AcH6Rh (No. 166) (biaxial ε∥ = -1%, (0001) plane) was studied in sX-LDA, where its calculated band gap equals 2.71 eV.
CaMgTl2BrCl5 (P1) was studied in DFT-HSE06 (remark: doubtful: the cells may differ in a second way, such as a distortion that only some of them made, so their differences needn't come from the stated change), where its calculated band gap equals 4.68 eV.